Simulation summary

- Zn12GaAl3Sb8Te10 (P21): r²SCAN+rVV10 density 5.42 g/cm³, energy above competing phases 14 meV/atom, cohesive energy 2.77 eV/atom
- SrLaVMoO6 (P21): r²SCAN density 6.33 g/cm³, energy above competing phases 26 meV/atom, cohesive energy 6.26 eV/atom
- Sc3Ca2N4 (R-3m): r²SCAN density 3.41 g/cm³, cohesive energy 5.61 eV/atom, states at Fermi level 0.069 per eV per atom
- Os3Y2Si (P63/mmc): r²SCAN density 12.25 g/cm³, energy above competing phases 116 meV/atom, cohesive energy 6.64 eV/atom, states at Fermi level 0.75 per eV per atom
- Ti5NbC6 (C2/m): r²SCAN density 5.42 g/cm³, energy above competing phases -3 meV/atom, cohesive energy 7.24 eV/atom, states at Fermi level 0.19 per eV per atom
- As2Se3 (C2/m): r²SCAN+rVV10 density 5.31 g/cm³, energy above competing phases 14 meV/atom, cohesive energy 2.97 eV/atom; vs experimental value: As2Se3 (amorphous): density = 4.56 g/cm³; As2Se3 (phase not stated): cohesive energy = 2.93 eV per atom (heats of formation)
- GaVSi (Cmcm): r²SCAN+D4 density 6.15 g/cm³, energy above competing phases 87 meV/atom, states at Fermi level 0.34 per eV per atom
- Sn7Au6Si3P12 (C2): r²SCAN+rVV10 density 7.00 g/cm³, energy above competing phases 44 meV/atom, cohesive energy 3.82 eV/atom
- BiPb2 (P-3m1): optB86b-vdW density 11.14 g/cm³, energy above competing phases 45 meV/atom, states at Fermi level 0.56 per eV per atom
- Nb3As2Te2 (R3m): optB86b-vdW density 7.63 g/cm³, energy above competing phases 41 meV/atom, states at Fermi level 0.53 per eV per atom
- Ti2PbO5 (Pbam): r²SCAN density 6.24 g/cm³, energy above competing phases 29 meV/atom, cohesive energy 6.11 eV/atom
- RbTaN2 (Fd-3m): r²SCAN density 5.64 g/cm³, cohesive energy 5.63 eV/atom
- Cd3Pd2La (P6/mmm): PBEsol density 9.14 g/cm³, energy above competing phases 46 meV/atom, states at Fermi level 0.74 per eV per atom
- Ba3YRuO6 (R-3c): r²SCAN density 6.51 g/cm³, energy above competing phases 19 meV/atom, cohesive energy 5.79 eV/atom
- RbAg2Au3 (P6/mmm): r²SCAN density 11.25 g/cm³, cohesive energy 2.95 eV/atom, states at Fermi level 0.255 per eV per atom
- Sn2Ca6NCl (Fm-3m): r²SCAN density 3.37 g/cm³, energy above competing phases 11 meV/atom, cohesive energy 3.69 eV/atom
- Au2Pd5O8 (Cc), spin polarization neglected: r²SCAN density 8.83 g/cm³, cohesive energy 3.74 eV/atom, states at Fermi level 0.094 per eV per atom
- Sc3GeS2 (Immm): r²SCAN density 3.99 g/cm³, energy above competing phases -11 meV/atom, cohesive energy 5.41 eV/atom, states at Fermi level 0.29 per eV per atom
- MoCu4O5 (I-4): r²SCAN+rVV10 density 5.50 g/cm³, energy above competing phases 86 meV/atom, cohesive energy 4.77 eV/atom
- AuFeO2 (R-3m): r²SCAN+U density 9.46 g/cm³, energy above competing phases 23 meV/atom
- Cs3Mg3VW3O16 (R3c): r²SCAN+U density 4.75 g/cm³, energy above competing phases 43 meV/atom
- La2C2N (I41/amd): r²SCAN density 5.98 g/cm³, energy above competing phases 74 meV/atom, cohesive energy 6.31 eV/atom, states at Fermi level 0.25 per eV per atom
- Zn2BF4As (Cc): r²SCAN+rVV10 density 3.74 g/cm³, energy above competing phases 14 meV/atom, cohesive energy 4.11 eV/atom
- RaAg (Cmcm): r²SCAN density 7.05 g/cm³, energy above competing phases -10 meV/atom, cohesive energy 2.36 eV/atom, states at Fermi level 0.66 per eV per atom